Computed values

crystal & symmetry & functional & remark & atomic volume [Å³ per atom] \\
\hline
Na2Cu2ZrTe4 (sodium copper zirconium telluride) & C2/m, monoclinic & PBEsol & - & 25 \\
intermetallic ZrPtZnIn & Imm2, orthorhombic & HSE06 & - & 18 \\
ordered LaSn0.75Ge0.25 & Cm, monoclinic & r2SCAN & - & 31 \\
ordered Ga0.25Al0.75Sb0.25As0.75 & P3m1, trigonal & PET-OMAD-S (machine-learned potential) & - & 24 \\
Cu3Si & Cmmm & MACE-MPA-0 (machine-learned potential) & doubtful: it relaxed to a cell whose proportions differ from the given one's by over 8% & 12 \\
In6NP4As & P3m1, trigonal & optPBE-vdW & - & 25 \\
SrLaPd2Sb2 (strontium lanthanum palladium antimonide) & P-3m1, trigonal & AM05 & - & 26 \\
ordered Hg0.4Zn0.6S0.4Se0.6 & R3m, rhombohedral & Stillinger-Weber (force field) & - & 24 \\